Computed values

crystal, symmetry, method, calculated minimum vertical band gap [eV], expt.
potassium iodide, Fm-3m, DFT (PBEsol), 3.883, "band gap 6.34 eV (rock salt, mostly low-temperature values)"